MnPtCu2 (I4/mmm), +1.5% uniaxial strain along [110] by DFT (r2SCAN) -> mean transverse normal strain -0.504 %
InBAl3N5 (R3m, rhombohedral) by DFT (PBEsol) -> heat of formation -0.83 eV atom⁻¹
Ga5Al2As4Sb3 (R3m, rhombohedral) by r2SCAN+D4 -> heat of formation -0.33 eV atom⁻¹
intermetallic Y2Pt2Sn (Immm, orthorhombic) by DFT (r2SCAN) -> mean density of states in a window of roughly ±0.2 eV centred on EF 0.585 states/eV per atom, Drude ħω_p (rms average over x, y and z) 4.091 eV, ⟨ρλ⟩ (orientational average) 16.57 10⁻¹⁶ Ω m²
yttrium zirconium nitride YZr2N3 (P-3m1, trigonal) by hybrid DFT (HSE06) -> mean density of states in a window of roughly ±0.2 eV centred on EF 0.217 states/eV per atom, Hill shear modulus 165.0 GPa, Hill-averaged Young's modulus 401.8 GPa, C11 446.5 GPa, C12 118.9 GPa, C13 140.1 GPa
Cs2Y2S3Te (P3m1, trigonal) by TASK -> effective mass of electrons 0.57 m_e
ordered BaSe0.25Te0.75 (Cmmm, orthorhombic), +1.6% biaxial strain parallel to (001), zero out-of-plane strain by hybrid DFT (HSE06) -> computed bandgap energy 2.41 eV
Rh3P3I4Cl2 (Cm, monoclinic) by LDA (VWN) (remark: doubtful: it includes the strain energy of another functional's geometry) -> energy of mixing ΔE_mix (reference states: RhPCl2 and RhPI2, both in space group P3m1) -2.573 meV per atom
vanadium tantalum phosphide VTaP2 (Pmc21, orthorhombic) by PET-MAD-S 1.6 (machine-learned potential) (remark: without LO-TO splitting) -> highest-frequency Γ mode without LO–TO splitting 404 cm-1
Ge2As2Te5 (P-3m1, trigonal) by DFT (LDA) (remark: without LO-TO splitting) -> highest-frequency Γ mode without LO–TO splitting 193 cm-1
intermetallic Rh2PtCu3 (Amm2, orthorhombic), [100]–[010] shear strain: +4.5% by DFT (r2SCAN) -> mean density of states in a window of roughly ±0.2 eV centred on EF 1.076 states/eV per atom, strain energy per atom 8.179 meV per atom, τ 4.520 GPa
intermetallic ScRh2In (Fm-3m, cubic) by DFT (LDA) -> V/N 15.7 A^3/atom
Fr2Na3Cl5 (C2/m) by hybrid DFT (HSE06) (remark: doubtful) -> directionally averaged hole effective mass (harmonic mean) 3.864 m_e
Ba3SrLi3AgAs4 (Cm, monoclinic) by DFT (r2SCAN) -> longitudinal sound velocity vl (polycrystalline) 4.149 km s⁻¹, polycrystalline transverse sound velocity 2.523 km s⁻¹, Debye characteristic temperature from elastic data 277.9 K
intermetallic LaIrAl3 (I4mm, tetragonal) by hybrid DFT (HSE06) -> lowest q = 0 optical phonon frequency ν_opt (minus sign if imaginary) 69.51 cm-1
NaBaYWO6 (F-43m) by hybrid DFT (HSE06) -> computed bandgap energy 3.94 eV
Y4In2O (I4/mmm) by MACE-MPA-0 (machine-learned potential) -> heat of formation -1.16 eV atom⁻¹
Mg5S4Te (I-4m2), +2% biaxial strain in the (001) plane by SG4 -> ε(0) 7.3
wurtzite cadmium selenide (P63mc, hexagonal), [1-100]–[0001] shear strain: +2.25% by hybrid DFT (HSE06) -> computed bandgap energy 1.55 eV; vs expt.: unstrained CdSe (hexagonal, P63mc): band gap 1.7 eV
BaSrCa2Sb2O (I4mm, tetragonal), biaxially strained by -2.4% in the (001) plane by hybrid DFT (HSE06) -> cell length a 4.721 angstrom, c-axis length 17.82 angstrom, mass density 4.721 g/cm^3, mean nearest-neighbour distance 2.801 angstrom, distance from calcium to the closest atom in its first coordination shell 2.368 angstrom, maximum distance from Ca to its first-shell neighbors 2.368 angstrom
OsOI2 (Immm, orthorhombic) by HSE06+D3(BJ) -> heat of formation -0.48 eV atom⁻¹
Ni2AuIn2 (P3m1) by PET-OMat-S (machine-learned potential) -> C44 30.30 GPa, νH 0.359, longitudinal sound velocity vl (polycrystalline) 3.786 km s⁻¹, polycrystalline transverse sound velocity 1.777 km s⁻¹, Debye characteristic temperature from elastic data 229.7 K
CoAlSi (P21/m), at 3 GPa by DFT (r2SCAN) -> mean density of states in a window of roughly ±0.2 eV centred on EF 0.443 states/eV per atom
Ir4Pt2NiRhAl4 (I4mm, tetragonal) by PET-OMat-S (machine-learned potential) -> V/N 14.0 A^3/atom
barium strontium oxide BaSr5O6 (P-62m, hexagonal) by mBEEF -> heat of formation -2.86 eV atom⁻¹
Rh3Ag2Sb (P-3m1), +2.4% biaxial strain in the (0001) plane by DFT (r2SCAN) (remark: without LO-TO splitting) -> highest-frequency Γ mode without LO–TO splitting 218 cm-1
CsGeF3 (R3c, rhombohedral) by SevenNet-0 (machine-learned potential) -> V/N 23.1 A^3/atom
molybdenum dioxydichloride (Cc, monoclinic) by B1WC -> computed bandgap energy 3.16 eV
Cu2CdSnS2TeSe (P1) by DFT (PBEsol) -> polycrystalline transverse sound velocity 2.008 km s⁻¹, Debye characteristic temperature from elastic data 234.5 K
intermetallic TiPtRu2 (P4/mmm, tetragonal) by DFT (PBEsol) -> bulk modulus 278 GPa
intermetallic AuInPd2 (P4/mmm, tetragonal) by DFT (r2SCAN) -> heat of formation -0.42 eV atom⁻¹
Pb3Sn2SeTe4 (I4mm, tetragonal) by DFT (r2SCAN) -> cell length a 4.533 angstrom, c-axis length 32.17 angstrom, mass density 7.278 g/cm^3, mean nearest-neighbour distance 3.065 angstrom